Simulation summary

* kesterite-type ZnAg2GeS4: r2SCAN mean Ag on-site force constant 45 N/m, mean Zn on-site force constant 104 N/m, mean Ge on-site force constant 244 N/m, mean S on-site force constant 144 N/m
* VCsP2S7 (space group C2, monoclinic): r2SCAN mean Cs on-site force constant 20 N/m, mean V on-site force constant 154 N/m, mean P on-site force constant 362 N/m, mean S on-site force constant 155 N/m
* TiHfS6 (space group Pm, monoclinic): r2SCAN+rVV10 mean Hf on-site force constant 257 N/m, mean Ti on-site force constant 196 N/m, mean S on-site force constant 157 N/m
* AlGeP (space group P3m1, trigonal): r2SCAN mean Al on-site force constant 168 N/m, mean Ge on-site force constant 200 N/m, mean P on-site force constant 190 N/m